Computed values

Formula & Functional & Remark & Distance to the nearest Ir atom (at its lowest site) [Å] & Height above the clean surface's outermost atom (at its lowest site) [Å] & Bader charge (at its lowest site) [e] & Magnitude of its Hirshfeld spin moment (at its lowest site) [μB] \\
\hline
single W adatom on W(110) with 25% of the surface-layer atoms replaced by Ir & r2SCAN+rVV10 & the added element's arrangement is assumed & 2.42 & 1.57 & 0.06 & 0.00 \\